First-principles data

GdY<sub>3</sub>P<sub>4</sub>O<sub>16</sub> in Cm was studied in r²SCAN, where its formation energy equals -3.29 eV/atom. Within r²SCAN, Ir<sub>5</sub>Sc<sub>2</sub>GeB<sub>2</sub> in P4/mbm is found to have a mean interband ε2 from 800 to 2500 nm of 20. Sr<sub>8</sub>Sb<sub>5</sub>Te in I-4 was studied in r2SCAN+rVV10, where its field gradient Vzz (Te) equals 5.05 ×10²¹ V/m² and its field gradient's asymmetry (Te) equals 0.00. Li3CuF7 in Cm was studied in r²SCAN, where its energy above hull equals 73 meV/atom, its cohesive energy equals 3.64 eV/atom and its density equals 3.02 g/cm³.